{"formula": "F4 Pa1", "sg": "P-421c, No. 114", "xc": "r²SCAN", "saturation magnetization [T]": 0.17}
{"formula": "Li1 Mo1 O7 P2", "sg": "P21, No. 4", "xc": "r²SCAN+U", "saturation magnetization [T]": 0.25}
{"formula": "ZnRh5S8", "sg": "F-43m", "xc": "r²SCAN", "saturation magnetization [T]": 0.14}
{"formula": "NpS4Cl4", "sg": "C2/m", "xc": "r²SCAN+rVV10", "saturation magnetization [T]": 0.14, "spin polarization P at the Fermi energy [%]": 65}
{"formula": "K2PuBr4Cl2", "sg": "C2/m", "xc": "r²SCAN+rVV10", "saturation magnetization [T]": 0.16}
{"formula": "Rb2Co(H2P2O7)2·2H2O", "sg": "P-1, No. 2", "xc": "r²SCAN+U", "saturation magnetization [T]": 0.094}
{"formula": "Ba1 Cr2 Cu1 O8", "sg": "P-1, No. 2", "xc": "r²SCAN+U", "saturation magnetization [T]": 0.073}
{"formula": "Co1 P1 Ta1", "sg": "Pnma, No. 62", "xc": "r²SCAN", "saturation magnetization [T]": 0.23, "spin polarization P at the Fermi energy [%]": 13}
{"formula": "As1 La5 Sn2", "sg": "I4/mcm, No. 140", "xc": "r²SCAN", "saturation magnetization [T]": 0.14, "spin polarization P at the Fermi energy [%]": 25}
{"formula": "Bi6 Rh1 Sr12", "sg": "R-3, No. 148", "xc": "r²SCAN+rVV10", "saturation magnetization [T]": 0.012, "spin polarization P at the Fermi energy [%]": -19}
{"formula": "K4 Mg1 O12 Pu3", "sg": "Im-3m, No. 229", "xc": "r²SCAN+U", "saturation magnetization [T]": 0.24}
{"formula": "B2 Fe7 Sc3", "sg": "R-3m, No. 166", "xc": "r²SCAN", "saturation magnetization [T]": 0.97, "spin polarization P at the Fermi energy [%]": -4}
{"formula": "LiPbPuCl6", "sg": "P-31c", "xc": "r²SCAN+rVV10", "saturation magnetization [T]": 0.24}
{"formula": "Ti4VGa3", "sg": "I4/mcm", "xc": "r²SCAN", "saturation magnetization [T]": 0.22, "spin polarization P at the Fermi energy [%]": 4}
{"formula": "Ge1 Mn3 N1", "sg": "Pm-3m, No. 221", "xc": "r²SCAN", "saturation magnetization [T]": 0.66, "spin polarization P at the Fermi energy [%]": -18, "experiment": "Ge1 Mn3 N1 (T4 tetragonal, I4/mcm): saturation moment per atom 0.158 μB (approximate, extrapolated to 0 K and infinite field)"}
{"formula": "Li2FePd3O8", "sg": "R-3m", "xc": "r²SCAN", "saturation magnetization [T]": 0.30, "spin polarization P at the Fermi energy [%]": -99}
{"formula": "orthorhombic Fe3B", "xc": "r²SCAN", "saturation magnetization [T]": 2.10, "spin polarization P at the Fermi energy [%]": -22, "experiment": "Fe3B (phase not stated): saturation magnetisation 1.6 T (298 K)"}
{"formula": "C2 Gd1 Li1 O6", "sg": "C2/c, No. 15", "xc": "r²SCAN", "saturation magnetization [T]": 0.78}
{"formula": "Fe1 Ta1 V1", "sg": "Imma, No. 74", "xc": "r²SCAN", "saturation magnetization [T]": 0.42, "spin polarization P at the Fermi energy [%]": 34}
{"formula": "Eu3TiO6", "sg": "Cmc21", "xc": "r²SCAN", "saturation magnetization [T]": 1.49, "spin polarization P at the Fermi energy [%]": 100}
{"formula": "Sc2 Y1", "sg": "Cmcm, No. 63", "xc": "r²SCAN", "saturation magnetization [T]": 0.28, "spin polarization P at the Fermi energy [%]": -14}
{"formula": "Co1 Cu6 Ge1 S8", "sg": "F-43m, No. 216", "xc": "r²SCAN", "saturation magnetization [T]": 0.074, "spin polarization P at the Fermi energy [%]": 11}
{"formula": "Ni6Pt5Ge", "sg": "Immm", "xc": "r²SCAN", "saturation magnetization [T]": 0.44, "spin polarization P at the Fermi energy [%]": -68}
{"formula": "Al1 La4 Ni1", "sg": "P21/m, No. 11", "xc": "r²SCAN", "saturation magnetization [T]": 0.028, "spin polarization P at the Fermi energy [%]": 8}
{"formula": "Fe2SbAs3", "sg": "Pm", "xc": "r²SCAN", "saturation magnetization [T]": 0.11, "spin polarization P at the Fermi energy [%]": 6}
{"formula": "Cr8 Nb3 Ti1", "sg": "P3m1, No. 156", "xc": "r²SCAN", "saturation magnetization [T]": 0.010, "spin polarization P at the Fermi energy [%]": 4}
{"formula": "In1 Y2", "sg": "Pnma, No. 62", "xc": "r²SCAN", "saturation magnetization [T]": 0.12, "spin polarization P at the Fermi energy [%]": 45}
{"formula": "Fe1 V8", "sg": "I4/mmm, No. 139", "xc": "r²SCAN", "saturation magnetization [T]": 0.17, "spin polarization P at the Fermi energy [%]": -12}
{"formula": "Cr4 Pd1 V5", "sg": "P4/mmm, No. 123", "xc": "r²SCAN", "saturation magnetization [T]": 0.029, "spin polarization P at the Fermi energy [%]": -71}
{"formula": "Bi1 K4 O12 Pu3", "sg": "I4/mmm, No. 139", "xc": "r²SCAN", "saturation magnetization [T]": 0.18}
{"formula": "Ca2 O6 Rh1 Ru1", "sg": "P21/c, No. 14", "xc": "r²SCAN", "saturation magnetization [T]": 0.31}
{"formula": "Ir1 Ni1 Pu1", "sg": "Imma, No. 74", "xc": "r²SCAN", "saturation magnetization [T]": 1.15, "spin polarization P at the Fermi energy [%]": 43}